We ran DD-PBE0 on HSE06 geometries on the zinc-zirconium pair (Zn(Al)–Zr(Al)) in alpha-Al2O3 (charge -1, spin 1/2, about C1 symmetry, nucleus: Al with 6 O at 1.78 to 2.01 Å, 3.64 Å from the atom with the most spin) and found that its quadrupole coupling constant C_Q(²⁷Al) is -6.93 MHz and its spin density integrated over the atom's Voronoi cell is 0.004 electrons.
When platinum on the aluminum site (Pt(Al)) in wurtzite AlN (charge +1, spin 1, about C3v symmetry, nucleus: Al with 4 N at 1.88 to 1.90 Å, 5.39 Å from the atom with the most spin, mean of 3 alike) is calculated with HSE06, the quadrupole coupling constant C_Q(²⁷Al) is 1.90 MHz, the quadrupole asymmetry parameter is 0.06 and the spin density integrated over the atom's Voronoi cell is -0.001 electrons.